Computed values

- hydroxylated monoclinic HfO2(001), with 7.6 bridging OH per nm², then modified (added HF: 0.9 per nm²), recoil ejection of F from the surface, kick along the outward normal to the F atom, which has 1 F-Hf bond to the surface and lies 0.08 Å below the highest atom, 1.06 nm² cell at 0 K: RPBE on r²SCAN geometries (remark: not checked against measurements) unrelaxed binding energy of F (cost of removal as a neutral atom, all atoms fixed) 6.78 eV
- initially clean Ge(100)-p(2×2) (asymmetric dimers) with 0.8 HCl/nm² added, recoil ejection of H from the surface, 1.28 nm² slab at 0 K, H launched along the outward normal from 0.52 Å below the top atom, 1 bond to substrate Ge: r²SCAN+rVV10 on r²SCAN geometries (remark: the same calculation in r2SCAN missed its lab check on differences between elements' cohesive energies) unrelaxed binding energy of H (cost of removal as a neutral atom, all atoms fixed) 3.15 eV